First-principles data

## Hf at the coincidence interface of Mo(110) with β-Si3N4(0001), one solute atom per 1.05 nm², matched at 15:2 surface cells, rotated by 19.5°, Si3N4 strained by 3.6% and 1.5%
r²SCAN results
remark: this method missed its lab check; an idealized interface, with no sites tried inside the Si3N4; the fracture surfaces are metastable; the parted face has a broken bond, near which the guest sits; includes a transfer of charge that parted faces wouldn't have
free-surface minus interface segregation energy per solute atom (Rice-Wang, negative = embrittling), with the solute on the Si3N4 fracture surface: -1.78 eV
change in interfacial work of separation ΔW_sep per area, solute on the Si3N4 side after fracture: -0.27 J/m^2

## tetragonal SrTiO3 (I4/mcm), Tc on Ti's site, net spin 0 μB at charge +3 and 1 μB at charge +2
DD-r²SCAN + one-dimensional multiphonon theory with HSE06 coupling results
remark: the carrier changes its orbital on the way; depends on the cell's size; may include a distortion of the host itself; from an extrapolated curve; other routes probably dominate; such values missed their lab check badly, and real capture can be far faster
direct multiphonon electron capture cross-section at 300 K, charge state +3: 3e-21 cm²